First-principles data

Calculations on h-BN-like GaN with 8.33% Lu substitution on the cation sublattice, layers constrained to be planar (+1% biaxial strain relative to the wurtzite phase's (0001) plane, one Ga44Lu4N48 SQS cell) with r2SCAN+rVV10 yield a volume per cation site of 22.70 Å3, a c-to-a ratio of 1.522 and a mean of the two in-plane normal stresses (positive in tension) of -13.2 GPa.

With PBE0-D3(BJ), we obtain for the gas-phase reaction AlBr3(NHMe2) → AlBr3 + HNMe2 (remark: this method missed its lab check) a bond dissociation enthalpy (BDE) at 298 K of 176.4 kJ mol⁻¹ and a reaction entropy at a temperature of 298 K and a pressure of 1 bar of 168 J/(mol K).

Calculations on solution-phase Si–Cl scission by H3PO4 (halogen-etched silicon model cluster Si(SiH3)3–Cl, water as solvent) (3 extra explicit H2O, [etchant] = 1 M, associative pathway) with B3LYP-D4/C-PCM (remark: this method missed its lab check; rough, as its top isn't a saddle) yield a ΔG(lower → upper point) at T = 25 °C using the barrier-determining pair from ωB97M-V of 66.4 kJ mol⁻¹.

With DFT-r2SCAN, we obtain for an O atom (bonded to 1 In and 2 Ga; 3.30 Å from the defect) at an O vacancy (charge +2; the missing O was bonded to 4 In; nearest metals In at 2.1 Å, In at 2.2 Å, In at 2.5 Å, In at 2.7 Å and Ga at 3.7 Å) in a-InGaO (In:Ga = 1:1) (remark: not checked against measurements; a learned potential made the glass; without the cell's charged background, about 0.2 eV higher per unit of positive charge; with the core hole its sign may differ) an initial-state O 1s binding energy relative to the average for oxygen in the defect-free film of 0.59 eV and an O 1s BE shift (initial state only, same atom, defective minus pristine) of 0.08 eV.

With r2SCAN+rVV10, we obtain for w-Zn0.67Mg0.33O:Sr with Sr at 4.17% of cation sites (zero pressure, one Zn30Mg16Sr2O48 SQS) a volume per cation site of 23.99 Å3, a c-to-a ratio of 1.582 and an average internal parameter u of 0.3853.

Calculations on Pt(MeCp)Me3 adsorbed on fluorinated monoclinic ZrO2(-111), with 18.0 F per nm² (undissociated, 0.75 molecules/nm²) with RPBE-D3//r2SCAN+rVV10 (remark: not checked against measurements; the surface is metastable, as it has a lower form; a bond of the surface opens) yield an adsorption energy (negative if bound) of -0.66 eV.

Calculations on an O atom (bonded to 2 Ga and 1 Zn at 1.83 to 2.01 Å) in low-density amorphous InGaZnO4 (4.75 g/cm³) (quenched, defect-free, sample ID 6) with r2SCAN with semicore states (remark: such values missed their lab check; a learned potential made the glass) yield an oxygen-17 quadrupolar coupling C_Q of 5.86 MHz.

Calculations on the gas-phase reaction CoCp(CO) + B(OH)(OSiH3)2 → CoH(OB(OSiH3)2)Cp(CO) (second reactant: a molecular model of boron's hydroxyl; surface modeled: silica) with PBE0-D3(BJ)//ωB97X-D3(BJ) (remark: not checked against measurements) yield a molar reaction enthalpy ΔrH at T = 298 K of 35.2 kJ mol⁻¹.

With ωB97M-V//r2SCAN+rVV10, we obtain for SiH4/anatase-TiO2(001), clean surface (undissociated, 0.78 molecules/nm²) (remark: not checked against measurements; the real surface's reconstruction is left out; at best metastable, as a reacted form is lower in r2SCAN+rVV10) an adsorption energy (negative if bound) of -1.14 eV.

Calculations on a freestanding 0.57-nm-thick (110)-oriented thin film of CuAl2 (copper dialuminide) [No. 140] (5-layer slab, Al-terminated on both sides, outermost Al–Al interlayer spacing 1.35 Å before relaxation, ordered Cl adlayer on the top surface at 4.9 atoms/nm², transport along [001] at 300 K, projected onto atomic spheres) with DFT-r2SCAN yield a relative contribution of adsorbed chlorine to the ballistic conductance of 6.0 %, a G_layer/G_total (ballistic, layer 1 from the top, Al) of 17.4 %, a G_layer/G_total (ballistic, layer 2 from the top, Al) of 5.7 %, a G_layer/G_total (ballistic, layer 3 from the top, Cu) of 41.9 %, a G_layer/G_total (ballistic, layer 4 from the top, Al) of 8.2 % and a G_layer/G_total (ballistic, layer 5 from the top, Al) of 20.8 %.

With DFT-r2SCAN, we obtain for one added water molecule (whole or as two hydroxyls) in amorphous In-Ga-Zn oxide (In:Ga:Zn = 3:1:2) (mean over sites beside voids) (remark: a learned potential made the glass; not checked against measurements, and a related check on crystals missed) an E_2OH − E_molecule of -0.63 eV.

With PBEsol + Kubo-Greenwood, we obtain for randomly distributed Pd vacancies in PdSi (palladium monosilicide) [No. 62] (6.2 defects per 100 lattice sites, i.e. 12% of the Pd sublattice, static lattice, directionally averaged) (remark: not checked against measurements; a cell changed shape, which a film might not allow) an electrical resistivity in the T → 0 limit of 83.8 μΩ cm and a concentration-normalised residual resistivity of the defects of 13 μΩ cm per % of sites.

Calculations on the reaction Mo(MeCp)(CO)2(NO) → Mo(MeCp)(CO)2* + NO* (Mo(MeCp)(CO)2(NO) = dicarbonyl(methylcyclopentadienyl)(nitrosyl)molybdenum) on Cu (111), bare (0.88 nm² supercell, gas pressure 10 Pa) with transition-state theory on rev-vdW-DF2//r2SCAN+rVV10 (remark: this method missed its lab check on sticking probabilities; a structure isn't fully relaxed) yield a log10[k(250 °C)/s⁻¹] for the adsorbed precursor state reacting of 6.9.

Calculations on splitting of chemisorbed Rh(CH2CHCHCH) into a rhodium adatom and adsorbed CH2CHCHCH on Rh(111) with optB88-vdW//rev-vdW-DF2 (remark: the same calculation in rev-vdW-DF2 missed its lab check) yield an Ea from the adsorbed reactant of 0.55 eV.

With rev-vdW-DF2//r2SCAN+rVV10, we obtain for the reaction O(surface) + 2 HCl(g) → 2 Cl(surface) + H2O(g) on rearranged form of bare monoclinic HfO2(001), after replacing 0.9 O per nm² by 2 Cl each (1.05 nm² cell) (remark: not checked against measurements) a mean reaction energy between zero coverage and this coverage of -2.70 eV.

With r2SCAN+rVV10, we obtain for w-AlN:Y with Y at 50% of cation sites (zero pressure, one Al24Y24N48 SQS) (remark: this method missed its lab check) a kt^2 of 21.7 %.

Calculations on Al at the fcc Ir Σ9 (114)[1-10] symmetric tilt GB (one impurity atom per 1.25 nm²) with DFT-r2SCAN (remark: only its sign was checked against measurements; the parted cell's thin grains changed as it relaxed) yield a free-surface minus interface segregation energy per solute atom (Rice-Wang, negative = embrittling), with the most stable site on either fracture surface of -0.47 eV and a change in ideal work of separation per area, solute in its most stable free-surface site on either side of -0.06 J m-2.

Calculations on a surface Ru atom (bonded to 6 Al and 4 Ru, and to C and O of the adsorbate; 0.1 Å above the adsorbate-free surface's top heavy atom) beside reacted HCOOH (split into CHO2 (on Al and Ru) and H (on Ru)) on clean (110) surface of RuAl (coverage 1.00 × 10¹⁴ cm⁻²) with PBEsol ΔSCF on r2SCAN+rVV10 geometries (remark: its lab check passed, but had no case like this; other products may be lower) yield an EB(Ru 3d5/2) − EB(substrate Ru 3d5/2) of 0.07 eV.

Calculations on Ni interstitial in hydrogenated amorphous silicon carbonitride (a-SiCN:H, 39 at.% H) (total charge 0, sample mean over the set of cells) with r2SCAN+rVV10 on r2SCAN geometries (remark: not checked against measurements; the glass is a bond-switching model; a saddle is unconfirmed) yield a diffusion barrier for 10 Å of travel starting at the global-minimum site of 1.72 eV.

Calculations on CCHCH2CCCH2CH2CO adsorbed on Ru(0001) with RPBE//rev-vdW-DF2 (remark: the same calculation in rev-vdW-DF2 missed its lab check) yield a formation energy relative to CH4(g), H2O(g) and H2(g) of 9.66 eV.

Calculations on the reaction O-H* + Mo(C6H6)2 → O-Mo(C6H6)(C6H6·H)* on amorphous SiO2 surface with an OH density of 4.1 nm⁻² (1.45 nm² supercell, gas pressure 10 Pa) with transition-state theory on ωB97M-V//r2SCAN+rVV10 (remark: r2SCAN+rVV10 missed its lab check on sticking probabilities; a lower path may exist; a structure isn't fully relaxed; one patch of a glass that a learned potential made; the slab has a lower form) yield a log10(r_fwd / s⁻¹) per site at 250 °C, reverse reaction neglected of -0.9.

Calculations on the reaction [C2H2O2]H* + RuO4 → [C2H2O2]ORuO2(OH)* at a full inhibitor layer of acetic acid (bound by AcOH + NH2* → C2H3O2* + NH3; 4.3 per nm²), less one molecule per cell, on amorphous Si3N4 with 4.3 NH2 and 4.3 NH per nm² (1.16 nm² cell) with HSE06-D3(BJ)//r2SCAN+rVV10 (remark: not checked against measurements; its edge-sharing tetrahedra may be unusually reactive; its electronic state is in doubt; one patch of a glass that a learned potential made; the slab has a lower form) yield an apparent barrier (transition state vs. separated reactants) of 0.68 eV and an energy barrier with respect to the adsorbed state of 1.30 eV.

Calculations on the cleavage of the Si–O bond by aqueous HF2⁻ in the SiF3-OSi(OH)3 cluster model of SiO2 (3 additional explicit waters, etchant concentration 1 mol/L, associative mechanism, alternative to the lowest-energy path located) with DLPNO-CCSD(T)/CBS//B3LYP-D4 plus ωB97M-V/SMD solvation (remark: this method missed its lab check) yield a Gibbs free energy of activation ΔG‡ at 25 °C for the greatest climb from the reactants or any previously reached minimum of 27.6 kJ mol⁻¹.

Calculations on ZrO2:Gd (Pca2₁, 6.25% cation-site substitution, 1.56% of O sites vacant for charge balance) ((111) film, εxx = εyy = 0%, single SQS cell (Zr30Gd2O63)) with HSE06 on r2SCAN+rVV10 geometries (remark: not checked against measurements; 4f levels left out) yield a calculated electronic band gap (counting any defect levels) of 5.05 eV.

With RPBE + a wind-force scattering model, we obtain for the impurity-diffusion jump of one iridium atom into a neighboring niobium vacancy in Nb (niobium) [No. 229] (jump distance 2.86 Å, fractional displacement (0.5, 0.5, 0.5)) (remark: the same calculation in r2SCAN missed its lab check; its sign is often wrong in transition metals) an electron-wind parameter K = ρZ_wind for I ∥ jump vector, counted negative when the wind drives the atom along the electron flow of 79 μΩ cm.

With RPBE on PBEsol geometries, we obtain for W-site Ti impurity at the screw dislocation (b = 1/2⟨111⟩) in W (tungsten) [No. 229] (dislocation with b = 1/2⟨111⟩ lying along ⟨111⟩, defect–image distance 8.2 Å along the line) (remark: the same calculation in r2SCAN missed its lab check; only the best place tried, as it's hardly bound or is repelled) a defect–dislocation binding energy, positive for attraction of 0.01 eV.

With a collision-limit estimate on ωB97M-V//PBE0-D3(BJ), we obtain for the gas-phase reaction Fe(OAc)2 → Fe(OAc) + OAc (remark: not checked against measurements; the functionals disagree widely; a ground state's spin is unsure) a log10(k∞,max/s⁻¹) at 200 °C of -35.1, a log10(k∞,max/s⁻¹) at 300 °C of -25.6 and a log10(k∞,max/s⁻¹) at 400 °C of -18.9.

Calculations on W_6 cluster supported on a WS2 monolayer (unreacted adsorbed state) with r2SCAN+rVV10 (remark: this method missed its lab check) yield an energy of the heaped or upright form less the flat-lying form of -3.28 eV.

Calculations on Zr2PbC MAX phase (r2SCAN-relaxed structure) with DFT-r2SCAN yield a G/A (ballistic) across (0001) of 0.272 ×10¹⁵ S/m², a G/A (ballistic) across (10-10) of 0.622 ×10¹⁵ S/m², a G/A (ballistic) across (11-20) of 0.621 ×10¹⁵ S/m² and a G/A (ballistic) across (10-11) of 0.617 ×10¹⁵ S/m².

With ωB97M-V//ωB97X-D3(BJ), we obtain for gas-phase WHF2 fragmenting into WF2 and atomic hydrogen (remark: not checked against measurements; a ground state's spin is unsure) a bond dissociation energy at 0 K of 2.41 eV.

Calculations on interstitial N in 3C-SiC [F-43m] (3C polytype, charge 0, spin 1/2, about C2v symmetry, nucleus: Si with 4 C at 1.79 to 1.90 Å, 1.79 Å from the atom with the most spin, mean of 2 alike) with DD-PBE0 on HSE06 geometries (remark: the isotropic part lacks core polarization) yield an isotropic ²⁹Si hyperfine parameter A_iso of 34.1 MHz and a silicon-29 dipolar hyperfine coupling constant (A∥ − A_iso)/2 of 0.91 MHz.

Calculations on gaseous BH2I (at 10 Pa with 100 Pa N2 as the bath gas) with unimolecular rate theory on ωB97M(2)//PBE0-D3(BJ) (remark: the same calculation in ωB97M-V missed its lab check on main-group rates) yield a decadic logarithm of the maximum total rate coefficient for single-step unimolecular decomposition in s⁻¹ at 100 °C of -38.6, a decadic logarithm of the maximum total rate coefficient for single-step unimolecular decomposition in s⁻¹ at 200 °C of -28.0, a decadic logarithm of the maximum total rate coefficient for single-step unimolecular decomposition in s⁻¹ at 300 °C of -21.2 and a decadic logarithm of the maximum total rate coefficient for single-step unimolecular decomposition in s⁻¹ at 400 °C of -16.4.